With GFN1-xTB (tight binding), we obtain for a sheet of NbS2 an average DOS within approximately ±0.4 eV of the Fermi level of 0.902 states/eV per atom.